Simulation summary

crystal	symmetry	system	experiment	functional	remark	result
Ag2HgSnSe2S2	Pc	carriers: holes	-	HSE06 with spin-orbit coupling where it matters, at 300 K	-	valence-band DOS effective mass m_d* from HSE06 0.97 m_0
tetragonal thallium indium ditelluride	-	-	band gap = 0.86 eV (indirect)	DFT-HSE06	-	theoretical lowest direct bandgap 1.20 eV; theoretical SOC-corrected band gap 0.98 eV
UIrAl	P-62m	-	-	DFT-r2SCAN	-	shear modulus of elasticity 54 GPa; modulus of elasticity in tension 144 GPa
Ag16Cu8IrP7Se32	P1	(001) slab	-	DFT-r2SCAN	-	surface energy per unit area 0.27 J/m²
Ti3ON	Imm2	-	-	DFT (LDA)	-	incompressibility 220 GPa
Cs3Hg4	C2/m	(100) slab	-	r²SCAN+rVV10	perhaps lowered by a distortion	surface energy per unit area 0.24 J/m²
CsCl2F	P4/mmm	-	-	r²SCAN+rVV10	-	density 3.14 g cm⁻³; energy relative to competing phases 10 meV/atom; E_coh 2.67 eV per atom
Mg2CdS3	Cc	-	-	DFT-HSE06	-	theoretical bandgap energy 3.64 eV
Ac3Cu	Cmcm	(041) slab	-	DFT-r2SCAN	-	surface energy per unit area 0.71 J/m²
cubic cadmium telluride	-	face: (2 1 0)	-	r²SCAN+rVV10	-	surface energy weighted by Wulff facet area fractions 0.38 J/m²; area fraction of the dominant facet family in the Wulff shape 93 %; Wulff shape flatness 1; crystal elongation from the Wulff construction 1; degree of sphericity of the equilibrium crystal habit 0.922; formation energy at a particle size of 5 nm -0.410 eV per atom
Cu8Si	I4/mmm	He_i defect	-	DFT-r2SCAN	-	He binding energy (one added atom) -3.97 eV; relaxation volume of one He interstitial 11.6 Å^3; M_tot(host cell + one He atom) − M_tot(host cell) 0.00 μB
calcium tungsten oxide (CaWO4)	I41/a	(001) slab	-	RPBE	relaxed again to a volume 8% larger than its try's	H adsorption energy (RPBE) 1.35 eV